* orthorhombic ordered ZnSn0.5Ge0.5O3 (space group Ima2, no. 46): PBE atomic volume 15.9 Å3/atom
* orthorhombic Al6Ni3CoRu2(010) surface (space group Cmmm, no. 65), t_film = 6.2 Å: r2SCAN+rVV10 density of states within about 0.2 eV of the Fermi energy 0.502 states/eV per atom
* Cd2ZnTe3 (space group Cmc21), (110) surface, 13.2 Å film: PBEsol IP 5.29 eV
* tetragonal ordered Hf0.5Ti0.5O2 (space group I-4m2, no. 119): r2SCAN calculated Eg 2.58 eV [measured: Hf0.5Ti0.5O2 (orthorhombic, Pbcn): optical gap 3.42 eV (film, annealed, indirect allowed transition, XPS Hf:Ti 0.38:0.62, optical absorption)]
* rhombohedral Ti2Hf2C3N (space group R3m, no. 160), B replacing C (BC) (site 2 of 3), doped with 8.33% boron: PBEsol density of states within about 0.4 eV of the Fermi energy 0.198 states/eV per atom
* trigonal ordered Ga0.5Al2.5N2As (space group P3m1, no. 156), neutral Al vacancy (VAl) (site 4 of 5), supercell size: 36 atoms: PBE density of states within about 0.4 eV of the Fermi energy 0.165 states/eV per atom
* MnP-type palladium monogermanide(010) surface (space group Pnma, no. 62), t_film = 5.3 Å: optB86b-vdW density of states within about 0.4 eV of the Fermi energy 0.434 states/eV per atom
* Sr2HfZrO6 (space group I4/m), (100) surface, 8.6 Å film: PW91 IP 5.58 eV
* defect chalcopyrite cadmium gallium selenide: r2SCAN average high-frequency dielectric constant 6.545, directionally averaged long-wavelength refractive index 2.558 [measured: electronic permittivity 6.2 (along c)]
* L12 FeNi3(111) surface (space group Pm-3m, no. 221), t_film = 4.1 Å: PBE near-EF spin polarization -67.76 %, highest spin moment of any atom 2.906 Bohr magnetons
* monoclinic ZnCd2Cl6 (space group C2/m, no. 12), atomically thin sheet, 2-layer-thick film: PBE+D3(BJ) average distance from each atom to its closest neighbor 2.524 Å, thickness t measured between outermost atomic centres 8.756 Å, average layer-to-layer distance 5.896 Å
* cubic tantalum metal(110) surface (space group Im-3m, no. 229), t_film = 13.9 Å: PBEsol density of states within about 0.2 eV of the Fermi energy 1.246 states/eV per atom
* orthorhombic PtIrGe2(100) surface (space group Pmn21, no. 31), t_film = 3.7 Å: PBEsol+SOC calculated Eg 0.00 eV
* δ′-Ti2N (space group I41/amd), (110) surface, 5.8 Å film: PBE (remark: doubtful: it includes the strain energy of another functional's geometry) surface formation energy 2.70 J/m²
* chalcopyrite-type zinc silicon phosphide(110) surface, t_film = 9.5 Å: LDA IP 5.76 eV
* monoclinic CuAgCo2 (space group Cm, no. 8): EAM (force field) shear modulus (VRH average) 39.67 GPa, Young's modulus E in the Hill approximation 108.7 GPa, Voigt-Reuss-Hill Poisson ratio ν_VRH 0.370, polycrystalline longitudinal sound velocity 4.582 km/s, vt (polycrystal) 2.080 km/s, Debye temperature from elastic constants 296.2 K
* hexagonal ordered AlSe0.5S0.5 (space group P-6m2, no. 187), neutral Se self-interstitial (Se_i), 32-atom supercell, elemental reference states: PBE+D3(BJ) formation energy E_f -0.23 eV
* monoclinic zinc metatitanate (space group C2/m, no. 12): r2SCAN+D3(BJ) formation energy per atom -2.61 eV/atom [measured: ZnTiO3 (R-3): formation enthalpy -309.1 kcal/mol (298 K)]
* rhombohedral ordered GaTe0.5Se0.5 (space group R3m, no. 160), Cl replacing Se (ClSe), doped with 25% chlorine, biaxially strained by -1% in the ordered crystal's own (0001) plane: PBE+D3(BJ) a 3.899 Å, cell parameter along the c axis 24.40 Å, average distance from the dopant site to its 3 nearest neighbors 2.603 Å, volume change per atom -0.322 %
* trigonal ZrCdCSe (space group P3m1, no. 156), Ta replacing Zr (TaZr), site fraction 1/9: PBE total spin magnetic moment of the cell 1 Bohr magnetons, highest spin moment of any atom 0.114 Bohr magnetons
* rhombohedral Ti2NiMnO6 (space group R3, no. 146): PBEsol (remark: not the ground state) a 5.042 Å, cell parameter along the c axis 13.84 Å
* Ga6AsP3N2 (space group P1): PBEsol atomic volume 17.0 Å3/atom
* In2GaS3, sheet: SCAN (remark: doubtful) IP 6.48 eV
* monoclinic Hf3CN2 (space group P2/m, no. 10), S replacing N (SN) (site 1 of 3), site fraction 1/8: rSCAN density of states within about 0.4 eV of the Fermi energy 0.257 states/eV per atom